1. TaPt3S2Se6 in Pm, neutral Pt vacancy (next to 2 S and 4 Se), 36-atom cell, from the pure elements: r2SCAN meta-GGA (remark: doubtful: it includes the strain energy of another functional's geometry) formation enthalpy 3.19 eV
2. BaCaF4 in R-3m, (11-20) surface, 8.4 Å film: PW91 IP 6.06 eV
3. Au (gold), (111) face, thickness t = 11.8 Å: r2SCAN+D3(BJ) (remark: doubtful: it includes the strain energy of another functional's geometry) γ_surf 1.28 J m⁻² [experiment: Au (Fm-3m): mean surface energy = 1.41 J/m² (at melting point, in vacuum, zero creep)]
4. PbSn2SeTe2 in No. 156, (11-20) face, thickness t = 4.4 Å: PET-OMat-S (machine-learned potential) γ_surf 0.15 J m⁻²